First-principles data

According to PBEsol on HSE06 geometries, the molybdenum–gallium complex (Mo_In–Ga_In) in cubic In₂O₃ (charge +1, spin 1, on the In site with 6 O at a mean 2.18 Å and the In site with 6 O at a mean 2.19 Å, about C1 symmetry, nucleus: In with 6 O at 2.11 to 2.28 Å, 3.38 Å from the atom with the most spin) (remark: not a gapped ground state in this method) has a NQCC of ¹¹⁵In of -86.8 MHz and a net spin within the atom's Voronoi cell of 0.005 electrons.